Computed values

| compound | symmetry | functional | remark | volume [Å³/atom] |
|---|---|---|---|---|
| tetragonal Mn₈Co | I4/mmm | HSE | not the ground state; doubtful | 10.2 |
| MgHfSb | P4/nmm | MS-B86bl | - | 22.7 |